DFT results

1. La₃Ag₄Si₂ [C2/m, #12], (401̄) face, terminated by Ag over AgSi: DFT-r2SCAN vertical relaxation of surface silver (negative towards the centre of the slab) -0.33 Å
2. BaCa₂P₂ [P3̄m1, #164], (101̄1) face, terminated by Ca over P: r2SCAN+rVV10 vertical relaxation of surface calcium (negative towards the centre of the slab) -0.13 Å
3. CoP2 [P21/c], (100) surface, ending in P over Co: DFT-r2SCAN vertical relaxation of surface phosphorus (negative towards the centre of the slab) -0.23 Å
4. Ti₉Se₂ [Pbam, #55], (100) face, terminated by a half layer of Ti over a half layer of Ti, a half layer of Ti, a half layer of Ti and Se: DFT-r2SCAN vertical relaxation of surface titanium (negative towards the centre of the slab) -0.07 Å
5. K3Ta2S11 [C2/c], (001) surface, ending in KS (out of KS2) over S (out of KS2), K, 2 S, KS, Ta2S2, 2 S, 4 S, 2 S, Ta2S2, KS, 2 S, K, KS2, KS2 and K: r2SCAN+rVV10 vertical relaxation of surface sulfur (negative towards the centre of the slab) -0.05 Å, vertical relaxation of surface potassium (negative towards the centre of the slab) -0.89 Å
6. 6H-Ba₃CaIr₂O₉ [C2/c, #15], (001) face, terminated by a half layer of BaO₃ over Ir, BaO₃, Ca, BaO₃, Ir, BaO₃ and Ir: DFT-r2SCAN vertical relaxation of surface barium (negative towards the centre of the slab) 0.21 Å
7. Pt₂B [P6₃/mmc, #194], (101̄1) face, terminated by B over Pt: DFT-r2SCAN vertical relaxation of surface boron (negative towards the centre of the slab) -0.26 Å
8. YScPd [Pnma], (101) surface, ending in YPd over Y: DFT-r2SCAN vertical relaxation of surface palladium (negative towards the centre of the slab) -0.19 Å, vertical relaxation of surface yttrium (negative towards the centre of the slab) 0.00 Å
9. RbFeS2 [Immm], (001) surface, ending in Rb over S: r2SCAN+rVV10 vertical relaxation of surface rubidium (negative towards the centre of the slab) -0.20 Å
10. CaSb₂ [P2₁/m, #11], (101̄) face, terminated by Ca over Sb: r2SCAN+rVV10 vertical relaxation of surface calcium (negative towards the centre of the slab) -0.25 Å
11. CuCo(PO₄)₂ [P2₁/m, #11], (010) face, terminated by O over O and CuCoP₂O₄: DFT-r2SCAN vertical relaxation of surface oxygen (negative towards the centre of the slab) -0.36 Å
12. Ca₄ZrN₄ [P1̄, #2], (133) face, terminated by Ca₄ZrN₄ over Ca₄ZrN₄: DFT-r2SCAN vertical relaxation of surface zirconium (negative towards the centre of the slab) -0.13 Å
13. AsTeSe₄ [C2/m, #12], (201) face, terminated by a half layer of Te over Se: r2SCAN+rVV10 vertical relaxation of surface tellurium (negative towards the centre of the slab) -0.18 Å
14. SrAu₂ [Imma, #74], (011) face, terminated by Au over SrAu: DFT-r2SCAN vertical relaxation of surface gold (negative towards the centre of the slab) -0.27 Å
15. TiP-type HfP [P63/mmc], (0001) surface, ending in half a plane of P over Hf: DFT-r2SCAN vertical relaxation of surface phosphorus (negative towards the centre of the slab) -0.06 Å
16. D022 NbAl₃, (112) face, terminated by NbAl₃ over NbAl₃: DFT-r2SCAN vertical relaxation of surface niobium (negative towards the centre of the slab) -0.07 Å